Calculated properties

CCSD(T)//ωB97X-D3(BJ) gives the gas-phase dissociative electron attachment e⁻ + TMDSO → (CH3)2SiHOSi(CH3)2⁻ + H (parent molecule: 1,1,3,3-tetramethyldisiloxane) (remark: not checked against measurements) an E$_{th}$ (thermochemical, 0 K) of 2.89 eV.
DD-r²SCAN gives the Zr$_{Hf}$-V$_{O}$ associate in monoclinic HfO$_2$ (O site with 4 Hf ligands, mean bond length 2.20 Å, net spin moment 1 μB when the charge is +1 and 0 μB when it is 0, metastable geometry at charge +1) (remark: such values missed their lab check) an E$_{em}$^vert (e⁻ capture, initial q = +1) of 1.43 eV and an optical ionization energy (vertical) for electron detrapping from charge 0 of 3.42 eV.
r²SCAN+rVV10 predicts that one potassium atom on an unsupported 1T-phase ZrS$_2$ monolayer with one sulfur vacancy on the upper side (at the site with the largest binding energy) (remark: the spin state depends on the k-mesh) has an atomic moment of potassium by Hirshfeld analysis of 0.00 Bohr magnetons and a total spin moment M$_{tot}$ of 1 Bohr magnetons.
HSE06 (relaxed in HSE06) + transition-state theory with r²SCAN prefactors predicts that an O vacancy in amorphous In-Ga-Zn oxide (In:Ga:Zn = 1:4:1) (174-atom sample no. 1) (remark: a learned potential made the glass; not checked against measurements; corrected for the glass's own relaxation; a lower path may be missing) has a log10 of the defect diffusion coefficient in cm²/s for charge state +2 at 100 °C of -33.2, a log10 of the defect diffusion coefficient in cm²/s for charge state +2 at 200 °C of -26.8, a log10 of the defect diffusion coefficient in cm²/s for charge state +2 at 300 °C of -22.7 and a log10 of the defect diffusion coefficient in cm²/s for charge state +2 at 400 °C of -19.7.
HSE06 (partly with r²SCAN force constants) + T-matrix and Boltzmann transport gives Cl on P's site in zinc-blende InP [F-43m] (charge +2, no free-carrier scattering, 1e20 defects/cm³) (remark: the same calculation in r2SCAN missed its lab check on dopants that give free carriers; the defect's scattering is probably a little low) a lattice thermal conductivity (T = 300 K, boundary mean free path Λ$_b$ = 20 nm) of 3.58 W/mK, a lattice thermal conductivity (T = 300 K, boundary mean free path Λ$_b$ = 100 nm) of 6.77 W/mK and a lattice thermal conductivity (T = 300 K, boundary mean free path Λ$_b$ = 1000 nm) of 11.4 W/mK.
transition-state theory on optB88-vdW//r²SCAN+rVV10 (no better than guessing on published processes) predicts that the initial uptake of tetrakis(dimethylamido)hafnium after the inhibitor aniline (100 Pa; a full layer wherever it stays) on bare W(110) against ZrO$_2$(-111) (monoclinic, hydroxylated, 4.5 bridging OH per nm²) (gas-phase precursor at a pressure of 10 Pa) (remark: r2SCAN+rVV10 missed its lab check on sticking probabilities; first steps on ideal surfaces, not a film's selectivity; this approach missed its lab check on selectivity; uptake on W(110) is rough) has a log10 of the uptake rate ratio of W(110) to ZrO$_2$ at 150 °C of -4.1.
HSE06-D3(BJ)//r²SCAN+rVV10 gives the reaction N-H* + MoO2Cl2 → N-MoO2Cl* + HCl at a full inhibitor layer of CF3C2H4SH (bound by CF3C2H4SH + NH2* → C3H4SF3* + NH3; 3.4 per nm²), less one molecule per cell, on amorphous Si$_3$N$_4$ with 4.3 NH$_2$ and 4.3 NH per 100 Å² of surface (cell footprint 1.16 nm²) (remark: not checked against measurements; a lower path may exist; its edge-sharing tetrahedra may be unusually reactive; one patch of a glass that a learned potential made; the reference layer relaxed to a lower form; the slab has a lower form) an energy of the transition state with respect to the separated reactants of 0.00 eV and an energy barrier with respect to the adsorbed state of 0.91 eV.
HISS predicts that a Si dangling bond back-bonded to three N atoms near the interface of Si$_3$N$_4$ on the polar faces of Al$_{0.25}$Ga$_{0.75}$N (1.0 Å into the amorphous Si3N4 from interface 2, the N face, (000-1), of Al0.25Ga0.75N against Si3N4, total charge 0, reaction: Si• + H2 → Si-H + H) (remark: one path at one site in one model; the products have a lower arrangement; not checked against measurements) has a ΔE$_{FS}$ vs. DB⁰ + H$_2$(g) of 0.54 eV.
B3LYP-D4/C-PCM with no outer waters gives the [Fe(C$_2$H$_3$N$_3$)(H$_2$O)$_5$]³⁺ complex in water (octahedral, sextet, ligand bound by 1 ring N, protonated at ring N; ligand, in any protonation state: 1,2,3-triazole) an O–H bond length for the most positively charged H of 0.974 Å, a zero point energy E$_{ZP}$ of 486.9 kJ mol⁻¹ and a coordination number of Fe of 6.
r²SCAN+rVV10 gives one N2 molecule in amorphous-phase Si$_4$O$_5$N$_2$ (bottleneck of one simulation cell, ring of 6 Si + 1 N + 5 O, centred 1.98 Å from the closest atom of the pristine glass, closest contact N···O 2.49 Å) (remark: not checked against measurements; a learned potential made the glass) an overall permeation barrier along the optimal minimum-energy path (MEP) through the glass, referenced to the isolated gas species of 1.71 eV, a diffusion barrier (highest point on the lowest-barrier path through the glass, relative to the lowest-energy site) of 1.99 eV and a ΔE$_{ZPE}$ for the barrier to permeation of 0.07 eV.
RPBE ΔSCF on r²SCAN+rVV10 geometries predicts that an N atom (in H9NSi3; bonded to 3 Si, and to Ti of the surface) of reacted trisilylamine (rearranged) on bare TiN(100) (coverage 0.86 per nm²) (remark: its lab check passed, but had no case like this; other products may be lower) has an E$_B$(N 1s) (E$_F$ = 0, calibrated to one experimental line) of 398.12 eV and a XPS chemical shift of N 1s from the substrate component of 0.90 eV.
r²SCAN ΔSCF on r²SCAN+rVV10 geometries gives a C atom (in C2H2; bonded to H and C, and to O of the surface) of reacted C2H2 (turned into C2H3O (with OH from the slab, on Si)) on (101) face of alpha-cristobalite SiO$_2$ carrying 4.9 hydroxyls per square nanometre as single silanols (areal coverage of 0.61 per square nanometer) (remark: not checked against measurements; other products may be lower) a shift in carbon 1s binding energy from that of carbon bonded to hydrogen and carbon in C$_2$H$_2$ vapor of 0.82 eV, an initial-state part of the C 1s shift (relative to C bonded to H and C in gaseous C2H2) of 2.32 eV and a final-state (screening) part of the C 1s shift (relative to C bonded to H and C in gaseous C2H2) of -1.50 eV.
r²SCAN + spin-orbit coupling predicts that AlB2-type HfB$_2$ [P6/mmm] (r²SCAN geometry) has a v$_F$ (Fermi-surface average) of 9.94 ×10⁵ m/s.
optB88-vdW//r²SCAN+rVV10 gives the reaction MoF6 → MoF5* + F* on bare cubic TaN(100), distorted (1.54 nm² cell) (remark: not checked against measurements; its electronic state is in doubt; the ideal slab's distortion is peculiar to this cell) a reaction energy from the separated reactants to the adsorbed products of -7.47 eV.
hybrid DFT (HSE06) gives interstitial C next to interstitial H in C [Fd-3m] (charge 0, spin 1/2, about Cs symmetry, nucleus: H with 1 C at 1.01 Å, part of the defect, 1.8 Å from the atom with the most spin) an isotropic ¹H HFCC a$_{iso}$ of 4.31 MHz, a ¹H dipolar hyperfine coupling T (A∥ = a$_{iso}$ + 2T) of 6.11 MHz, a net unpaired spin inside the atomic Voronoi polyhedron of 0.002 electrons and a l = 0 projected spin population in the atom's PAW sphere of 0.001 electrons.
ωB97M-V//ωB97X-D3(BJ) gives the gas-phase dissociation WCp2H2⁻ → WCp2H⁻ + H (remark: not checked against measurements; the ion is at best metastable) a ΔE of dissociation at 0 K of 1.80 eV.
r²SCAN on HSE06 geometries predicts that interstitial Re in diamond cubic Si [Fd-3m] (charge -1, spin 1, about Td symmetry, nucleus: Si with 4 Si at 2.31 to 2.35 Å, 4.76 Å from the atom with the most spin, mean of 4 alike) (remark: sensitive to the k-mesh; the isotropic part lacks core polarization) has an A$_{iso}$(²⁹Si) of 6.77 MHz and a b(²⁹Si) (A∥ = a + 2b) of 0.45 MHz.
r²SCAN on HSE06 geometries predicts that the V$_{O}$-V$_{O}$ associate in cubic Y$_2$O$_3$ (charge +1, spin 1/2, about C2 symmetry, nucleus: Y with 5 O at 2.22 to 2.32 Å, 4.19 Å from the atom with the most spin, mean of 2 alike) has a net unpaired spin inside the atomic Voronoi polyhedron of 0.114 electrons.
DFT (r2SCAN) gives an O atom (bonded to 3 Ga; 3.76 Å from the defect) at an O vacancy holding one H (charge +1; as H on metal; the missing O was bonded to 4 Ga; nearest metals Ga at 1.8 Å, Ga at 2.1 Å, Ga at 2.2 Å, Ga at 2.3 Å and Ga at 3.4 Å) in amorphous Ga2O3 (remark: such values missed their lab check; a learned potential made the glass) a C_Q (e²qQ/h) of ¹⁷O of 5.66 MHz and a quadrupolar asymmetry parameter η$_Q$ of 0.35.
RPBE at r²SCAN's lattice predicts that H$_{i}$ in bixbyite In$_2$O$_3$ [Ia-3] (charge +1, C1 symmetry, local vibrational mode: the 3rd highest of 4, a bend or wag of H across its bond to O) has a harmonic vibrational wavenumber of 874 1/cm.
DFT (r2SCAN) gives AlN (wurtzite), Nd content 8.33% of cation sites (zero stress, one Al$_{44}$Nd$_4$N$_{48}$ special quasirandom structure (SQS)) (remark: not checked against measurements) an a-axis length of 3.179 Å and a c-axis lattice constant of 5.066 Å.
r²SCAN ΔSCF on r²SCAN+rVV10 geometries gives a C atom (in C10H9Co2O4; bonded to 2 C and 2 Co) of reacted dicobalt hexacarbonyl tert-butylacetylene (split into C10H9Co2O4 (on Al and Ru), 2 × CO (on Ru) and H (on Ru)) on clean RuAl(110) slab (areal coverage of 1.00 per square nanometer) (remark: not checked against measurements; other products may be lower) a core-level C 1s binding-energy shift (relative to C bonded to 2 C and 2 Co in gaseous CCTBA, after adding the adsorbate-free surface's work function) of -2.18 eV, an initial-state part of the C 1s shift (relative to C bonded to 2 C and 2 Co in gaseous CCTBA, after adding the adsorbate-free surface's work function) of 0.12 eV and a final-state (screening) part of the C 1s shift (relative to C bonded to 2 C and 2 Co in gaseous CCTBA, after adding the adsorbate-free surface's work function) of -2.30 eV.
rev-vdW-DF2 predicts that SiI(a) → I(a) + Si(a) on the NbSi$_2$(10-12) surface terminated by Si (remark: the saddle is mainly another motion than the bond's breaking) has a silicon-iodine distance in the activated complex (bond being broken) of 2.62 Å, an imaginary frequency of the transition state (magnitude, rigid slab) of 27 1/cm, a net Bader charge on the adsorbate in the activated complex of -0.39 e and an E$_{ZPE}$(TS) − E$_{ZPE}$(IS) of -0.01 eV.
scalar-relativistic Hartree-Fock gives an isolated F⁰–V⁰ atom pair (lowest-energy electronic solution found, head-on encounter, energy as E$_{CM}$) (remark: not checked against measurements) a r$_{min}$ at 1000 eV of 0.3839 Å and a r$_{min}$ at 3000 eV of 0.2369 Å.